## Hf2TiN3 (P2/m)
LDA results
remark: doubtful: it includes the strain energy of another functional's geometry
formation energy per atom: -2.1 eV/atom

## Hf4O7Te (Pmm2)
r²SCAN results
remark: doubtful: it includes the strain energy of another functional's geometry
formation energy per atom: -3.3 eV/atom

## Cr2AlTaSe6 (R3)
MACE-MPA-0 (machine-learned potential) results
formation energy per atom: -0.6 eV/atom

## Pd3Te (Fm-3m)
GGA-PBEsol results
calculated band gap: 0.0 eV
observed: Pd3Te (phase not stated): band gap = 0 eV (a metal, no gap)

## vacancy-ordered double perovskite rubidium hexabromostannate(IV)
PBE0@PBE results
calculated minimum direct band gap: 2.979 eV

## SrMgSe2 (R-3m)
GGA-PBE results
electron effective mass m*: 0.17 m0

## Nb4CN3 (Cmmm)
LAK results
electronic DOS in a window of about ±0.2 eV centered on the Fermi energy: 0.363 states/eV per atom

## ordered W0.5Mo0.5S1.5Se0.5 (P3m1), (0001) plane strained biaxially by -1%
PBE0@PBE results
calculated minimum direct band gap: 2.880 eV